First-principles data

## amorphous Al–Si–O (20.6 at.% Al, 16.2 at.% Si and 63.2 at.% O)
r2SCAN+rVV10 results
remark: a learned potential made the glass
mean Z*_Al: 2.74 e
mean Z*_O: -1.71 e
mean Z*_Si: 3.20 e

## amorphous Si–B–Zn–Ca–O (20.2 at.% Si, 10.1 at.% B, 5.2 at.% Zn, 1.9 at.% Ca and 62.6 at.% O)
r2SCAN+rVV10 results
remark: a learned potential made the glass
mean Z*_B: 2.18 e
mean Z*_Ca: 2.35 e
mean Z*_O: -1.60 e
mean Z*_Si: 3.17 e
mean Z*_Zn: 1.89 e

## amorphous Hf–Ti–Ta–O (20.7 at.% Hf, 8.9 at.% Ti, 3.3 at.% Ta and 67.2 at.% O)
r2SCAN+rVV10 results
remark: a learned potential made the glass
mean Z*_Hf: 5.17 e
mean Z*_O: -2.52 e
mean Z*_Ta: 6.07 e
mean Z*_Ti: 4.87 e

## amorphous La49Ti23Zr16Hf12 oxide
r2SCAN+rVV10 results
remark: a learned potential made the glass
mean Z*_Hf: 4.88 e
mean Z*_La: 4.24 e
mean Z*_O: -2.56 e
mean Z*_Ti: 4.44 e
mean Z*_Zr: 4.97 e